crystal; case; method; remark; result
the reaction Hf(MeCp)2N* + H* → Hf(MeCp)N* + MeCpH* on Hf/N-terminated HfN(100); MeCpH: 1-methylcyclopentadiene; rev-vdW-DF2; "the saddle is only one stage's, and another may be higher; the barrier may be far too high, as the path may not begin at the reactant's lowest pose; DFT didn't follow the whole path"; "Hf–C distance in the transition state, breaking bond 3.26 Å; d(C–H) at the transition state for the incipient bond 1.10 Å; imaginary frequency of the transition state (magnitude, rigid slab) 103 cm⁻¹; net Bader charge of the adsorbate at the transition state -1.76 e; zero-point energy correction to the forward activation energy 0.11 eV"
clean Si(100)-p(2×2) with buckled dimers; "band of the Hf-N stretch of N bonded to two C and Hf (mixed with the rock of CH3 bonded to C; 2 modes per cell) at the reacting site after the step Hf(NEtMe)4 → Hf(NEtMe)3* + NEtMe*, computational cell 1.2 nm² in area"; rev-vdW-DF2; the product may have lower forms; intensity-weighted average harmonic wavenumber 566 cm⁻¹